DFT results

LDA gives the (100) Ag₅F₃Br₂ surface [C2/m] (20.6 Å thin film) a work function of 5.89 eV. PBEsol predicts that a Mn atom occupying a Cr lattice site in Ba₃Cr₂O₈ (barium chromate(V)) [R3̄m] (on 1 of 4 sublattice sites) has a density of states within about 0.4 eV of the Fermi level of 0.346 states/eV per atom, a spin polarisation near the Fermi level of 86.78 %, a net spin moment of the cell of 5 μB and a largest spin moment on one atom of 1.441 μB.